Simulation summary

ZrO2(-111) (monoclinic, fluorinated surface, 18.0 F/nm²), reaction Zr* + 4 F* + 2 C2H6(g) → Zr vacancy + ZrF2(C2H5)2(g) + 2 HF(g) at a top Zr atom (originally bonded to 6 F; already out on the surface, 6.4 Å from its lattice site), rebuilt surface geometry, in-plane cell area 1.33 nm²
functional: rev-vdW-DF2//r2SCAN+rVV10
remark: r2SCAN+rVV10 missed its lab check on which materials etch; the surface has many rebuilt forms, and lower ones may exist; the surface is metastable, as it has a lower form
net reaction energy per atom removed: 6.91 eV

β-ZrF4(-111), reaction Zr* + 4 F* + 2 H2(g) → Zr vacancy + ZrH2F2(g) + 2 HF(g) at a top Zr atom (originally bonded to 6 F), 1.80 nm² cell
functional: ωB97M-V//r2SCAN+rVV10
remark: r2SCAN+rVV10 missed its lab check on which materials etch
net reaction energy per atom removed: 7.10 eV

chlorinated m-HfO2(-111) with 9.2 Cl/nm², reaction Hf* + 4 Cl* + Hacnac(g) → Hf vacancy + HfCl3(acnac)(g) + HCl(g) (acnac = 4-iminopent-2-en-2-olate) at a top Hf atom (originally bonded to 4 O and 3 Cl), surface unit cell of 1.31 nm²
functional: ωB97M-V//r2SCAN+rVV10
remark: r2SCAN+rVV10 missed its lab check on which materials etch; includes the strain of a crowded layer; may include a rearrangement of the surface
net reaction energy per atom removed: 1.26 eV

crystalline LaCl3 (P63/m), etch reaction LaCl3(s) + 2 HI(g) → LaClI2(g) + 2 HCl(g)
functional: HSE06-D3(BJ)//r2SCAN+rVV10
remark: only r2SCAN+rVV10 has a lab check's verdict
net reaction energy per atom removed: 3.62 eV

fluorinated (110) face of rutile-phase SnO2 carrying 9.3 fluorine atoms per square nanometer, reaction Sn* + 4 F* + 2 CH3SH(g) → Sn vacancy + SnF2(SCH3)2(g) + 2 HF(g) at a top Sn atom (originally bonded to 5 O and 1 F), surface unit cell of 1.29 nm²
functional: r2SCAN+rVV10
remark: this method missed its lab check on which materials etch; sensitive to the slab's thickness
net reaction energy per atom removed: 5.43 eV

bare α-Al2O3(0001), reaction Al* + 3 HCl(g) + PEt3(g) → Al vacancy holding 3 H + AlCl3(PEt3)(g) at a top Al atom (originally bonded to 3 O), 1.37 nm² cell
functional: ωB97M-V//r2SCAN+rVV10
remark: not checked against measurements
net reaction energy per atom removed: -2.93 eV

crystalline CuCl (F-43m), etch reaction CuCl(s) + HBr(g) → CuBr(g) + HCl(g)
functional: ωB97M-V//r2SCAN+rVV10
remark: only r2SCAN+rVV10 has a lab check's verdict
net reaction energy per atom removed: 2.10 eV

LiF(100), reaction Li* + F* + H2O(g) → Li vacancy + Li(OH)(g) + HF(g) at a top Li atom (originally bonded to 5 F), 1.18 nm² cell
functional: RPBE//r2SCAN+rVV10
remark: r2SCAN+rVV10 missed its lab check on which materials etch
net reaction energy per atom removed: 4.01 eV

(100) AgCl surface, reaction Ag* + Cl* + C2H6(g) → Ag vacancy + Ag(C2H5)(g) + HCl(g) at a top Ag atom (originally bonded to 4 Cl), surface unit cell of 1.81 nm²
functional: r2SCAN+rVV10
remark: this method missed its lab check on which materials etch; the whole slab distorted, so it may not be the real surface
net reaction energy per atom removed: 4.57 eV

bare CaO(100), reaction Ca* + 2 HCl(g) + 2 pyridine(g) → Ca vacancy holding 2 H + CaCl2(py)2(g) (py = pyridine) at a top Ca atom (originally bonded to 5 O), 1.37 nm² cell
functional: r2SCAN+rVV10
remark: not checked against measurements
net reaction energy per atom removed: -2.25 eV

crystalline FeF3 (R-3c), etch reaction FeF3(s) + 3 CH4(g) → Fe(CH3)3(g) + 3 HF(g)
functional: HSE06-D3(BJ)//r2SCAN+rVV10
remark: only r2SCAN+rVV10 has a lab check's verdict
net reaction energy per atom removed: 7.01 eV

(001) SnF4 surface, reaction Sn* + 4 F* + 4 H2(g) → Sn vacancy + SnH4(g) + 4 HF(g) at a top Sn atom (originally bonded to 6 F), surface unit cell of 1.65 nm²
functional: HSE06-D3(BJ)//r2SCAN+rVV10
remark: r2SCAN+rVV10 missed its lab check on which materials etch
net reaction energy per atom removed: 4.85 eV

(010) YF3 surface, reaction Y* + 3 F* + HBr(g) → Y vacancy + YF2Br(g) + HF(g) at a top Y atom (originally bonded to 8 F), surface unit cell of 1.66 nm²
functional: r2SCAN+rVV10
remark: this method missed its lab check on which materials etch
net reaction energy per atom removed: 6.50 eV

bulk Ni (Fm-3m), etch reaction Ni(s) + 2 HCl(g) + 2 NH3(g) → NiCl2(NH3)2(g) + H2(g)
functional: RPBE//r2SCAN+rVV10
remark: only r2SCAN+rVV10 has a lab check's verdict; another spin state is close in energy
net reaction energy per atom removed: -0.92 eV

CdF2(111), reaction Cd* + 2 F* + pyridine(g) → Cd vacancy + CdF2(py)(g) (py = pyridine) at a top Cd atom (originally bonded to 7 F), 1.50 nm² cell
functional: ωB97M-V//r2SCAN+rVV10
remark: not checked against measurements
net reaction energy per atom removed: 3.74 eV

(110) ZnF2 surface, reaction Zn* + 2 F* + Hdmae(g) → Zn vacancy + ZnF(dmae)(g) + HF(g) (dmae = 2-dimethylaminoethoxide) at a top Zn atom (originally bonded to 5 F), surface unit cell of 1.65 nm²
functional: RPBE//r2SCAN+rVV10
remark: r2SCAN+rVV10 missed its lab check on which materials etch
net reaction energy per atom removed: 1.79 eV

α-AlF3(01-12) with one extra AlF3 formula unit, reaction Al* + 3 F* + 3 NH3(g) → Al(NH2)3(g) + 3 HF(g) at the added Al atom (originally bonded to 5 F), surface unit cell of 1.92 nm²
functional: rev-vdW-DF2//r2SCAN+rVV10
remark: r2SCAN+rVV10 missed its lab check on which materials etch
net reaction energy per atom removed: 5.80 eV

CuCl2(001), reaction Cu* + 2 Cl* + CF3COOH(g) → Cu vacancy + CuCl(CF3COO)(g) + HCl(g) at a top Cu atom (originally bonded to 4 Cl), 1.67 nm² cell
functional: RPBE//r2SCAN+rVV10
remark: r2SCAN+rVV10 missed its lab check on which materials etch; a lower magnetic state may exist; its electronic state is in doubt
net reaction energy per atom removed: 1.57 eV

anatase TiO2(101) fluorinated to 10.3 F per nm², reaction Ti* + 4 F* + 3 H2(g) → Ti vacancy + TiH3F(g) + 3 HF(g) at a top Ti atom (originally bonded to 4 O and 2 F), surface unit cell of 1.16 nm²
functional: HSE06-D3(BJ)//r2SCAN+rVV10
remark: r2SCAN+rVV10 missed its lab check on which materials etch
net reaction energy per atom removed: 9.71 eV

GaF3(01-12) + 1 GaF3 unit, reaction Ga* + 3 F* + SiBr4(g) → GaF2Br(g) + SiFBr3(g) at the added Ga atom (originally bonded to 6 F), surface unit cell of 2.01 nm²
functional: rev-vdW-DF2//r2SCAN+rVV10
remark: r2SCAN+rVV10 missed its lab check on which materials etch
net reaction energy per atom removed: 1.12 eV

amorphous HfOF2, reaction Hf* + 4 F* + 4 HBr(g) → Hf vacancy + HfBr4(g) + 4 HF(g) at a top Hf atom (originally bonded to 6 F), 1.39 nm² cell
functional: ωB97M-V//r2SCAN+rVV10
remark: r2SCAN+rVV10 missed its lab check on which materials etch; one site of one small amorphous model
net reaction energy per atom removed: 3.83 eV

amorphous ZrF4, reaction Zr* + 4 F* + 4 SiBr4(g) → Zr vacancy + ZrBr4(g) + 4 SiFBr3(g) at a top Zr atom (originally bonded to 6 F), surface unit cell of 1.39 nm²
functional: r2SCAN+rVV10
remark: this method missed its lab check on which materials etch; one site of one small amorphous model
net reaction energy per atom removed: 1.47 eV

(10-14) MnCl2 surface, reaction Mn* + 2 Cl* + 2 SMe2(g) → Mn vacancy + MnCl2(SMe2)2(g) at a top Mn atom (originally bonded to 5 Cl), surface unit cell of 1.58 nm²
functional: rev-vdW-DF2//r2SCAN+rVV10
remark: not checked against measurements
net reaction energy per atom removed: 0.60 eV

crystalline Cu2O (Pn-3m), etch reaction 1/2 Cu2O(s) + HCl(g) + pyridine(g) → CuCl(py)(g) + 0.5 H2O(g) (py = pyridine)
functional: RPBE//r2SCAN+rVV10
remark: only r2SCAN+rVV10 has a lab check's verdict
net reaction energy per atom removed: -0.87 eV